Calculated properties

## Ru (P63/mmc), in tension along [10-11], other stresses relaxed
RPBE results
remark: not checked against measurements
engineering tensile strain at the peak stress: 9.6 %

## second transition state in the aqueous cleavage of the Si-N bond of Si(NH2)3-NHSiH3 (a cluster model of silicon nitride) by HF2⁻ with NH4⁺, 3 further explicit waters, etchant at 1 mol/L, its parts already together, associative path; at this point: H transfer
B3LYP-D4/C-PCM results
Si-N distance (bond to the leaving group): 1.818 Å
magnitude of the imaginary frequency: 1015 cm-1

## bare, unpassivated (-111) surface of the monoclinic polymorph of HfO$_{2}$, C atom (bonded to 2 O and C, and to O of the surface) of intact adsorbed acetic acid, adsorption density 0.76 nm⁻²
r2SCAN on r2SCAN+rVV10 geometries results
remark: at best metastable, as a reacted form is lower
Bader charge of C (ground state): 1.56 e
Bader charge of C (with the core hole, counting its charge): 0.43 e
adsorbate's gain of Bader electrons with the core hole (which overstates the charge transfer): 0.71

## TaSi$_{2}$ (P6$_{2}$22), tantalum antisite on the silicon site (TaSi)
PBEsol + dilute-defect thermodynamics results
remark: not checked against measurements
effective formation energy at low temperature (stoichiometric crystal): 3.14 eV

## gas-phase ion-pair formation e⁻ + SnH2(NHMe2) → SnH2⁻ + HNMe2⁺ + e⁻
PBE0-D3(BJ)//ωB97X-D3(BJ) results
remark: not checked against measurements
thermochemical threshold energy at 0 K: 7.87 eV

## alpha-Ga$_{2}$O$_{3}$, V_O, charge +2, defect conc. 1E20 cm-3, w/o free-carrier scattering
HSE06 (partly with r2SCAN force constants) + T-matrix and Boltzmann transport results
remark: the same calculation in r2SCAN missed its lab check on dopants that give free carriers; the defect's scattering is probably a little low; the change in the bonds probably reaches beyond the atoms calculated; a lower structure may have been missed; this charge state may not be the stable one
mean phonon-defect scattering rate (1.5 THz): 4.5 ns⁻¹
mean phonon-defect scattering rate (2 THz): 16 ns⁻¹
mean phonon-defect scattering rate (3 THz): 81 ns⁻¹
mean phonon-defect scattering rate (4 THz): 84 ns⁻¹
mean phonon-defect scattering rate (6 THz): 68 ns⁻¹
mean phonon-defect scattering rate (8 THz): 140 ns⁻¹

## NiH⁻ formation by gas-phase elimination of atomic Cl from NiHCl⁻
ωB97M-V//ωB97X-D3(BJ) results
remark: not checked against measurements; a ground state's spin is unsure
dissociation energy at 0 K: 5.56 eV

## Mo (Im-3m), random distribution of Al on the Mo sublattice, defect-to-lattice-site ratio 3.0:100
r2SCAN on PBEsol geometries results
density of states at the Fermi level: 0.52 states/(eV atom)

## diamond cubic Si (Fd-3m), tungsten at a substitutional site (WSi), charge 0, spin 1, about Td symmetry, nucleus: W with 4 Si at 2.44 to 2.45 Å, part of the defect and with the most spin
PBEsol on HSE06 geometries results
remark: transition-metal guests' couplings missed their lab check; the orbital term is left out, and may be large; the isotropic part lacks core polarization
axial ¹⁸³W hyperfine coupling b (A∥ = a + 2b): 0.00 MHz

## amorphous In-Zn oxide (In:Zn = 5:1), O atom (neighbours In at 2.08 Å (which has 6 O), In at 2.22 Å (6 O), Zn at 2.25 Å (5 O), In at 2.27 Å (6 O)), defect-free, quenched sample 2
DFT (r2SCAN) results
remark: not checked against measurements; a learned potential made the glass
initial-state O 1s binding-energy shift (relative to its element's mean in the defect-free film): -0.29 eV

## c-In$_{2}$O$_{3}$, oxygen-hydrogen pair (O$_{\mathrm{i}}$–H$_{\mathrm{i}}$), charge +1, atom: O with 1 H at 1.03 Å, 4 In at 2.23 to 2.41 Å and 1 O at 2.42 Å, 1.0 Å from the defect
DFT (r2SCAN) results
Bader charge of O (ground state): -1.36 e
change in the Bader charge of O (from the perfect crystal): -0.07 e

## bare amorphous InGaZnO4, N atom (bonded to 2 C and Si, and to In of the surface) of intact adsorbed SiH3(NiPr2), coverage 0.86 per nm²
r2SCAN+rVV10 results
remark: one small patch, and a learned potential made the glass; partly dissociated, with a bond stretched by over 18%; at best metastable, as a reacted form is lower; a bond of the surface opens
shortest bond length N-C: 1.50 Å
longest bond length N-C: 1.51 Å
bond length N-Si: 1.95 Å
bond length N-In (to the surface): 2.21 Å
height above the adsorbate-free surface's top heavy atom: 1.3 Å

## 4H-SiC, oxygen-boron pair (OC–BC), 4H polytype, charge 0, spin 1/2, on the hexagonal site of C and the quasi-cubic site of C, about Cs symmetry, nucleus: Si with 4 C at 1.88 to 1.89 Å, 2.91 Å from the atom with the most spin
hybrid DFT (HSE06) results
net spin on the atom (in its Voronoi cell): 0.029 electrons
net s spin on the atom (in its PAW sphere): 0.002 electrons
net p spin on the atom (in its PAW sphere): 0.004 electrons
net d spin on the atom (in its PAW sphere): 0.007 electrons

## pair of neutral K and Lu atoms in vacuum, vs. E$_{cm}$, classical scattering on the repulsive part of V(r), lowest state found
scalar-relativistic ωB97M-V results
remark: not checked against measurements
momentum-transfer cross section (at 100 eV): 4.36 Å²
momentum-transfer cross section (at 300 eV): 2.61 Å²
momentum-transfer cross section (at 1000 eV): 1.39 Å²
momentum-transfer cross section (at 3000 eV): 0.723 Å²

## Re2C (P63/mmc)
r2SCAN + SOC results
remark: not checked against measurements
Fermi surface area summed over both spins: 27.5 Å⁻²
mean Fermi velocity: 8.31 ×10⁵ m/s
density of states at the Fermi level: 0.237 states/(eV atom)

## β-Si$_{3}$N$_{4}$ (P6$_{3}$/m), carbon at an interstitial site (C$_{\mathrm{i}}$), μ$_{tot}$(q = +4) = 0 μB, μ$_{tot}$(q = +3) = 1 μB
DD-r2SCAN results
remark: an unsure charge correction; such values missed their lab check
vertical emission energy if radiative (electron capture at charge +4): 5.13 eV
vertical photoionization energy (hole release from charge +4): 1.82 eV

## the gas-phase dissociation Ir(iPr-amd)(CO)⁺ → Ir(CO) + iPr-amd⁺ (rearranged), iPr-amd: N,N'-diisopropylacetamidinato
ωB97M-V//ωB97X-D3(BJ) results
remark: not checked against measurements
dissociation energy at 0 K: 2.55 eV

## fourth intermediate in the aqueous cleavage of the Si-N bond of SiH2(NH2)-NHSiH3 (a cluster model of hydrogen-rich nitride or polysilazane) by water (helped by H3PO4), 3 further explicit waters, etchant at 1 mol/L, associative path; at this point: adduct
B3LYP-D4/C-PCM results
Si-N distance (bond to the leaving group): 1.993 Å

## Nb$_{2}$N (P-31m), vacancy-mediated tungsten diffusion, Nb-site substitutional–vacancy pair, vacancy also on the Nb site
DFT (r2SCAN) results
remark: this method missed its lab check
activation energy of diffusion at a fixed vacancy concentration: 3.41 eV

## Zn substitution for Al at the (101)[010] symmetric tilt GB in CuAl$_{2}$ (θ phase), 1 solute atom per 0.92 nm²
RPBE results
remark: not checked against measurements; a lower structure of the clean boundary exists
Rice-Wang change in the work of separation per solute atom (negative if embrittling) (solute at its most stable site on either fracture surface): -0.07 eV

## the first intermediate in the aqueous cleavage of the Si-N bond of SiF3-NHSiH3 (a cluster model of silicon nitride) by water (helped by ethylenediamine), 3 further explicit waters, etchant at 1 mol/L, associative path; at this point: adduct
B3LYP-D4/C-PCM results
Si-N distance (bond to the leaving group): 1.715 Å
Si-O distance (new bond): 1.729 Å
angle between the new bond and the bond to the leaving group: 124 degrees

## GB diffusion of In in fcc Cu, Σ9 (221)[1-10] symmetric tilt boundary
RPBE results
remark: the same calculation in r2SCAN missed its lab check
energy of the substitutional In above the most stable state of In there: 0.14 eV
energy of the pair of substitutional In and a vacancy on Cu sites above the most stable state of In there: 0.00 eV
energy of the In interstitial or interstitialcy above the most stable state of In there: 0.87 eV

## gas-phase reaction As(OiPr)3 → As(OiPr)2 + OiPr
a collision-limit estimate on ωB97M(2)//PBE0-D3(BJ) results
remark: not checked against measurements
log10 of an upper bound on the high-pressure rate constant in s⁻¹ (200 °C): -17.3
log10 of an upper bound on the high-pressure rate constant in s⁻¹ (300 °C): -10.7
log10 of an upper bound on the high-pressure rate constant in s⁻¹ (400 °C): -6.1

## amorphous In-Zn oxide (In:Zn = 1:3), O atom (bonded to 2 In and 2 Zn; to 3 In and 2 Zn without the defect; 3.99 Å from the defect) at interstitial H (charge +1; as a hydroxyl; nearest metals Zn at 2.4 Å, Zn at 2.4 Å, Zn at 2.4 Å, In at 2.5 Å and In at 2.7 Å)
DFT (r2SCAN) results
remark: such values missed their lab check; a learned potential made the glass; the sign means little, as η is near 1
quadrupole coupling C_Q of ¹⁷O: 1.23 MHz
field-gradient asymmetry η: 0.91

## LiRhIn$_{2}$ (Fm-3m)
DFT (r2SCAN) results
remark: not checked against measurements
Fermi surface area summed over both spins: 32.3 Å⁻²
mean Fermi velocity: 9.88 ×10⁵ m/s
density of states at the Fermi level: 0.350 states/(eV atom)

## clean (110) surface of AlAs, reaction Bi (adatom) + As (top layer) → Bi (top layer) + As (adatom) (an adatom's exchange into the top layer), cell cross-section 1.36 nm² parallel to the surface
transition-state theory on r2SCAN+rVV10 results
remark: not checked against measurements; a lower path may exist
log10 of the rate constant of crossing the barrier in s⁻¹ (400 °C): -0.8
log10 of the rate constant of crossing the barrier in s⁻¹ (550 °C): 1.6
log10 of the rate constant of crossing the barrier in s⁻¹ (700 °C): 3.3

## reaction of [In(H$_{2}$O)$_{6}$]³⁺ with H$_{2}$NSO$_{3}$⁻ in water to give [In(H$_{2}$NSO$_{3}$)(H$_{2}$O)$_{5}$]²⁺ and H$_{2}$O, ligand, in any protonation state: sulfamate
PBE0-D3(BJ)/SMD//B3LYP-D4 with no outer waters results
remark: the same calculation in ωB97M-V/SMD missed its lab check; the method's mean absolute error on like measurements is 8.8 log units
log10 of the binding constant at 25 °C: 4.7

## NiCl$_{2}$ (bulk) (R-3m), etch reaction NiCl2(s) + 2 SMe2(g) → NiCl2(SMe2)2(g)
HSE06-D3(BJ)//r2SCAN+rVV10 results
remark: only r2SCAN+rVV10 has a lab check's verdict; another spin state is close in energy
overall reaction energy per atom removed: 0.36 eV

## In-doped wurtzite AlN with In on 16.7% of cation sites, fully relaxed, one Al$_{40}$In$_{8}$N$_{48}$ SQS, lowest unconstrained polarization switching pathway found for 48 f.u.
r2SCAN+rVV10 results
remark: not checked against measurements
switching barrier: 93.6 meV per formula unit

## non-crystalline Ga-Zn oxide of metal composition Ga:Zn = 2:1, O atom (bonded to 2 Ga and 1 Zn; 2.93 Å from the defect) at an O vacancy (charge +2; the missing O was bonded to 3 Ga; nearest metals Ga at 2.4 Å, Ga at 2.5 Å, Ga at 2.6 Å, Ga at 2.8 Å and Zn at 3.0 Å)
LAK on r2SCAN geometries results
remark: such values missed their lab check; a learned potential made the glass; includes a lasting rearrangement of the glass
quadrupole coupling C_Q of ¹⁷O: 5.20 MHz

## amorphous oxide with a metal composition of In:Ga:Zn = 1:3:2, Ga atom (bonded to 4 O; 3.86 Å from the defect) at an O vacancy holding one H (charge +1; as H on metal; the missing O was bonded to 2 Ga and 1 Zn; nearest metals Ga at 1.7 Å, Zn at 1.9 Å, Ga at 2.1 Å, Ga at 2.9 Å and In at 3.5 Å)
HSE06 on r2SCAN geometries results
remark: such values missed their lab check; a learned potential made the glass
quadrupole coupling C_Q of ⁷¹Ga: 11.6 MHz

## CHC(O)CCHCHC/Rh(211)
rev-vdW-DF2 results
remark: this method missed its lab check
formation energy (against CH4(g), H2O(g) and H2(g)): 5.98 eV